rVV10 predicts that a free-standing 2D crystal of WSSe (space group Pnma, #62) (1-layer-thick film) has an ionization potential of 5.48 eV. HSE predicts that a free-standing 2D crystal of PbAt2 (space group R-3m, #166) (2L) has an ionization potential of 6.26 eV.